{"formula": "monoclinic (P21/c) HfO₂ with Y on 12.5% and Ti on 6.25% of cation sites and compensating vacancies on 3.12% of O sites", "case": "zero pressure, one Hf₂₆Y₄Ti₂O₆₂ SQS", "xc": "PBEsol", "remark": "not checked against measurements", "one third of the trace of the optical dielectric tensor": 4.90}